First-principles data

Compound  Space group  Case  Method  Remark  Result  experiment
trigonal AlAsLaP  P3m1, No. 156  -  MACE-MPA-0 (machine-learned potential)  -  lowest optical phonon frequency at Γ (imaginary shown as negative) 33.01 cm-1  -
orthorhombic CoLi₆MnN₄  I222, No. 23  -  PET-OMat-S (machine-learned potential)  -  lowest optical phonon frequency at Γ (imaginary shown as negative) 117.9 cm-1  -
InGaAl2O6  R3  -  GGA-PBEsol  -  lowest optical phonon frequency at Γ (imaginary shown as negative) 164.4 cm-1  -
monoclinic GeI₄Pb  C2/m, No. 12  -  GGA-PBE  -  lowest optical phonon frequency at Γ (imaginary shown as negative) -82.86 cm-1  -
anti-K2NiF4-type Ca₄OP₂  -  +2.25% biaxial strain in the (110) plane  LDA  -  lowest optical phonon frequency at Γ (imaginary shown as negative) 87.79 cm-1  -
rutile MnF2  P42/mnm  -  MACE-MPA-0 (machine-learned potential)  -  lowest optical phonon frequency at Γ (imaginary shown as negative) 65.84 cm-1  -
orthorhombic GaInPSb  Pmm2, No. 25  +2% biaxial strain in the (001) plane  PET-OMAD-S (machine-learned potential)  -  lowest optical phonon frequency at Γ (imaginary shown as negative) 57.03 cm-1  -
tetragonal AsIn₂P  P4̄m2, No. 115  -  PET-OMAD-S (machine-learned potential)  -  lowest optical phonon frequency at Γ (imaginary shown as negative) 58.41 cm-1  -
wurtzite AlP  P6₃mc, No. 186  at 1.5 GPa  r2SCAN+D3(BJ)  -  lowest optical phonon frequency at Γ (imaginary shown as negative) 107.5 cm-1; average high-frequency dielectric constant 7.368  AlP (F-43m) at ambient pressure: electronic permittivity 7.54
rhombohedral O₄ScTlZn  R3m, No. 160  -  GGA-PBE  -  lowest optical phonon frequency at Γ (imaginary shown as negative) 67.13 cm-1  -
InGaTe2  P-6m2  -  PBE+D3(BJ)  -  lowest optical phonon frequency at Γ (imaginary shown as negative) 18.41 cm-1  -
rhombohedral Co₂RhRu  R3̄m, No. 166  -  MACE-MPA-0 (machine-learned potential)  -  lowest optical phonon frequency at Γ (imaginary shown as negative) 85.01 cm-1  -
MnFe4Pt5  P2/m  -  MACE-MPA-0 (machine-learned potential)  not the ground state  lowest optical phonon frequency at Γ (imaginary shown as negative) 71.30 cm-1  -
B5N3Sb2  R3m  -  PET-MAD-S 1.6 (machine-learned potential)  -  lowest optical phonon frequency at Γ (imaginary shown as negative) -33.88 cm-1  -
Li2SbVO6  R-3  on the lattice of Li2SbNbO6  vdW-DF-C09  -  lowest optical phonon frequency at Γ (imaginary shown as negative) 66.82 cm-1  -
orthorhombic CdO₄Se  Cmcm, No. 63  -  r²SCAN  -  lowest optical phonon frequency at Γ (imaginary shown as negative) 56.19 cm-1  -
B2 AlFe  -  +2.4% biaxial strain in the (001) plane  LDA  -  lowest optical phonon frequency at Γ (imaginary shown as negative) 344.2 cm-1  -
cubic HfRh₃  Pm3̄m, No. 221  at 5 GPa  GGA-PBEsol  -  lowest optical phonon frequency at Γ (imaginary shown as negative) 143.4 cm-1  -
monoclinic Cl₄Zr  C2/c, No. 15  on the lattice of TiCl4  PBE+D3(BJ)  -  lowest optical phonon frequency at Γ (imaginary shown as negative) 65.28 cm-1; average high-frequency dielectric constant 3.737; polarization-averaged long-wavelength refractive index 1.933  -
tetragonal As₂Mg₃O₂Sr₂  I4/mmm, No. 139  -  GGA-PBEsol  -  lowest optical phonon frequency at Γ (imaginary shown as negative) 83.47 cm-1  -
CuPt-ordered InGaAs2  R3m  +4.5% biaxial strain in the (0001) plane, other dimensions held  PET-OMat-S (machine-learned potential)  -  lowest optical phonon frequency at Γ (imaginary shown as negative) 48.73 cm-1  -
tetragonal FeNiSmSn₂  I4̄m2, No. 119  -  MACE-MPA-0 (machine-learned potential)  -  lowest optical phonon frequency at Γ (imaginary shown as negative) 33.29 cm-1  -
rhombohedral Al₂PSb  R3m, No. 160  +1.2% shear strain between [1-100] and [11-20]  GGA-PBEsol  -  lowest optical phonon frequency at Γ (imaginary shown as negative) 70.21 cm-1  -
trigonal Bi₂LaLi₃  P3̄m1, No. 164  -1% biaxial strain in the (0001) plane  GGA-PBEsol  -  lowest optical phonon frequency at Γ (imaginary shown as negative) 64.82 cm-1  -
cubic perovskite PbSnO3  Pm-3m  -  CHGNet 0.3.0 (machine-learned potential)  -  lowest optical phonon frequency at Γ (imaginary shown as negative) -174.7 cm-1  -
tetragonal O₄ScTa  P4̄m2, No. 115  -  MACE-MPA-0 (machine-learned potential)  -  lowest optical phonon frequency at Γ (imaginary shown as negative) -121.6 cm-1  -
β-GaN  -  +2.4% biaxial strain in the (110) plane  GGA-PBEsol  -  lowest optical phonon frequency at Γ (imaginary shown as negative) 489.5 cm-1  -
rhombohedral InTe₃Tl  R3m, No. 160  -  LDA  -  lowest optical phonon frequency at Γ (imaginary shown as negative) 41.43 cm-1  -
trigonal CdHgS₄Zn₂  P3m1, No. 156  +2% biaxial strain in the (10-10) plane  GGA-PBEsol  -  lowest optical phonon frequency at Γ (imaginary shown as negative) 30.86 cm-1  -
Ge2ZrTiO6  Amm2  -  MACE-MPA-0 (machine-learned potential)  -  lowest optical phonon frequency at Γ (imaginary shown as negative) -198.2 cm-1  -
PbSnSTe  C2/m  -  LDA  -  lowest optical phonon frequency at Γ (imaginary shown as negative) -28.16 cm-1  -
monoclinic GeIn₂O₇Sn  Cm, No. 8  -  MACE-MPA-0+D3(BJ) (machine-learned potential)  -  lowest optical phonon frequency at Γ (imaginary shown as negative) 77.44 cm-1  -